Simulation summary

When neutral H<sub>i</sub> in Au<sub>2</sub>CuSnTe<sub>4</sub> (I-42m) (calculated in a cell of 32 atoms) is calculated with OFR2, the density of states within about 0.4 eV of the Fermi level is 0.347 states/eV per atom.
We ran HSEsol on La<sub>3</sub>Al<sub>2</sub>Sn<sub>2</sub>(100) surface (Immm) (4.4 Å slab) (remark: doubtful: it includes the strain energy of another functional's geometry) and found that its surface energy is 1.15 J/m².
We ran r2SCAN+SOC on Nb<sub>3</sub>Pd(010) surface (Cmmm) (8.7 Å slab) and found that its surface energy is 2.25 J/m².
When a (101) film of CrAl<sub>4</sub> (~12 Å slab cut parallel to {215} of the tetragonal parent structure, with In occupying the outermost Al sites) is calculated with HSE06 hybrid DFT, the calculated band gap is 0.00 eV.
When a neutral Au vacancy (next to 4 Au, 3 Cu and 5 Pd) in Pd3Au4Cu (C2/m) (32-atom cell, from the pure elements) is calculated with HSE06 hybrid DFT (remark: doubtful: it includes the strain energy of another functional's geometry), the formation energy is 1.32 eV.
We ran r2SCAN meta-GGA on a neutral C vacancy (site 1 of 5) in Ti3VWC5 (R3m) (40-atom cell) and found that its mean outward shift of the defect site's first shell of neighbours is 0.108 Å and its largest shift of a host atom is 0.158 Å.
When a neutral F interstitial in ZnNbF6 (R-3) (32-atom cell, from the pure elements) is calculated with SOGGA (remark: doubtful: it includes the strain energy of another functional's geometry), the formation energy is -3.84 eV.
We ran DFT-LDA on Ti<sub>2</sub>Al<sub>2</sub>Hf<sub>2</sub>C<sub>5</sub> (R-3m) and found that its density of states within about 0.4 eV of the Fermi level is 0.266 states/eV per atom.
When a sheet of SnPS<sub>3</sub> is calculated with vdW-DF, the ionization energy is 5.85 eV.
We ran DFT-LDA on K<sub>5</sub>RbBr<sub>6</sub> (Cm) (remark: doubtful) and found that its hole mass (harmonic mean over directions) is 1.221 m_e.
When neutral Kr<sub>i</sub> in Cs<sub>3</sub>YF<sub>6</sub> (P-1) (30-site supercell, all Δμ = 0 relative to the elemental phases) is calculated with r2SCAN+rVV10, the formation energy is 1.16 eV.
When neutral He<sub>i</sub> in ordered Mg<sub>0.5</sub>Zn<sub>0.5</sub>O (P3m1) (calculated in a cell of 36 atoms) is calculated with r2SCAN meta-GGA, the largest shift of a host atom is 0.026 Å.